Calculations on a neutral S vacancy (next to 3 Ga) in InGa3Se2S2 (space group P3m1) (32-atom cell, from the pure elements) with r2SCAN+D3(BJ) yield an energy of formation of 3.76 eV.
With GGA-PBEsol, we obtain for the neutral Sr vacancy (V_Sr) in BaSrSi4 (space group I-4m2) (30-atom cell, from the pure elements) an energy of formation of 3.73 eV.
With optB88-vdW, we obtain for a neutral Se-on-S antisite in MoSSe (space group Pnma) (24-atom cell, from the pure elements) (remark: doubtful: it includes the strain energy of another functional's geometry) an energy of formation of 0.74 eV.
With GGA-PBE, we obtain for a neutral Cu interstitial defect (Cu_i) in Ba2ZrSnO6 (space group I4/m) (30-atom cell, from the pure elements) (remark: doubtful) an energy of formation of 4.75 eV.
Calculations on the neutral Te vacancy (V_Te) (site 7 of 7) in WMo3SeTe7 (space group P3m1) (36-atom cell, from the pure elements) with GGA-PBE (remark: doubtful: it includes the strain energy of another functional's geometry) yield an energy of formation of 2.21 eV.
Calculations on a neutral Zn-on-Ge antisite in ZnGeN2 (space group P3m1) (36-atom cell, from the pure elements) with GGA-PBEsol yield an energy of formation of 0.41 eV.
With GGA-PBEsol, we obtain for a neutral Cd-on-Ni antisite (Cd_Ni) in CdNiO2 (space group R-3m) (28-atom cell, from the pure elements) an energy of formation of -0.67 eV.
With PET-OMat-S (machine-learned potential), we obtain for a neutral Se vacancy in zinc-blende ZnSe (space group F-43m) (32-atom cell, Se-rich) an energy of formation of 3.68 eV.
Calculations on the neutral Si vacancy (V_Si) (site 3 of 4) in CGeSi14 (space group P-4m2) (32-atom cell, from the pure elements) with GGA-PBE (remark: doubtful: it includes the strain energy of another functional's geometry) yield an energy of formation of 2.92 eV.
With GGA-PBE, we obtain for the neutral O vacancy (V_O) (site 1 of 3) in WCr3O8 (space group Cmmm) (24-atom cell, from the pure elements) (remark: doubtful: it includes the strain energy of another functional's geometry) an energy of formation of 4.20 eV.
With GGA-PBEsol, we obtain for a neutral S interstitial in Cd4S3Se (space group P3m1) (32-atom cell, from the pure elements) (remark: doubtful: it includes the strain energy of another functional's geometry) an energy of formation of 1.13 eV.
With PBE+D3, we obtain for the neutral As vacancy (V_As) (next to 2 Al and 2 In) in InGaAlAs3 (space group Imm2) (30-atom cell, from the pure elements) (remark: doubtful: it includes the strain energy of another functional's geometry) an energy of formation of 2.80 eV.